First-principles data

transition-state theory on ωB97M-V//r2SCAN+rVV10 run on amorphous SiO₂ with 4.1 OH/nm², reaction Mo(CO)6 → Mo(CO)5* + CO at a full inhibitor layer of butylphosphonic acid (bound by BuPO3H2 + OH* → PC4H10O3* + H2O; 3.4 per nm²), 1.45 nm² surface unit cell, gas-phase pressure of 10 Pa (remark: not checked against measurements; from a constrained structure, not a true saddle; one patch of a glass that a learned potential made; the slab has a lower form; with estimated vibrations) finished: log k (base 10, k in s⁻¹) for the surface reaction from the adsorbed state at 250 °C = -8.8